First-principles data

crystal & case & method & remark & result \\
\hline
hydrogen interstitial (H_i) in a-In-Ga-Zn-O with In:Ga:Zn = 3:1:1 & averaged across sites & HSE06 (relaxed in HSE06) & a learned potential made the glass; not checked against measurements; leaves out levels buried in the valence band, so may be too shallow; some of its traps are shallow in r2SCAN, and may ionise in a larger cell & filled Kohn-Sham defect level relative to the conduction band minimum (charge -1, as a hydroxyl beside two trapped electrons) -0.86 eV \\
hydrogen interstitial defect in a-In-Ga-O, In/Ga = 1/2 & averaged across sites & DD-PBE0 & a learned potential made the glass; not checked against measurements; leaves out levels buried in the valence band, so may be too shallow; some of its traps are shallow in r2SCAN, and may ionise in a larger cell & filled Kohn-Sham defect level relative to the conduction band minimum (charge -1, as a hydroxyl beside two trapped electrons) -2.20 eV \\
oxygen vacancy (V_O) in amorphous indium gallium zinc oxide with In:Ga:Zn = 5:1:3 & averaged across sites & DFT-r2SCAN & a learned potential made the glass; probably too shallow; leaves out levels buried in the valence band, so may be too shallow; some of its traps are shallow in r2SCAN, and may ionise in a larger cell & filled Kohn-Sham defect level relative to the conduction band minimum (charge 0) -0.45 eV \\
hydrogen interstitial (H_i) in a-In-Ga-Zn-O with In:Ga:Zn = 2:1:3 & averaged across sites & HSE06 (relaxed in HSE06) & a learned potential made the glass; not checked against measurements; leaves out levels buried in the valence band, so may be too shallow; some of its traps are shallow in r2SCAN, and may ionise in a larger cell & filled Kohn-Sham defect level relative to the conduction band minimum (charge -1, as a hydroxyl beside two trapped electrons) -0.84 eV \\
hydrogen interstitial (H_i) in a-In-Ga-Zn-O with In:Ga:Zn = 1:1:2 & averaged across sites & DFT-HSE06 & a learned potential made the glass; not checked against measurements; leaves out levels buried in the valence band, so may be too shallow; some of its traps are shallow in r2SCAN, and may ionise in a larger cell & filled Kohn-Sham defect level relative to the conduction band minimum (charge -1, as a hydroxyl beside two trapped electrons) -0.79 eV \\
O vacancy holding one H in amorphous In-Zn oxide (In:Zn = 2:1) & averaged across sites & HISS & a learned potential made the glass; not checked against measurements; leaves out levels buried in the valence band, so may be too shallow; some of its traps are shallow in r2SCAN, and may ionise in a larger cell & filled Kohn-Sham defect level relative to the conduction band minimum (charge -1) -0.97 eV \\
an O vacancy holding one H in amorphous InGaZnO4 of low density (5.24 g/cm³) & mean over sites & DD-PBE0 & a learned potential made the glass; not checked against measurements; leaves out levels buried in the valence band, so may be too shallow; some of its traps are shallow in r2SCAN, and may ionise in a larger cell & filled Kohn-Sham defect level relative to the conduction band minimum (charge -1) -2.07 eV \\
hydrogen interstitial (H_i) in a-In-Ga-Zn-O with In:Ga:Zn = 1:4:1 & averaged across sites & DFT-HSE06 & a learned potential made the glass; not checked against measurements; leaves out levels buried in the valence band, so may be too shallow; some of its traps are shallow in r2SCAN, and may ionise in a larger cell & filled Kohn-Sham defect level relative to the conduction band minimum (charge -1, as a hydroxyl beside two trapped electrons) -1.34 eV \\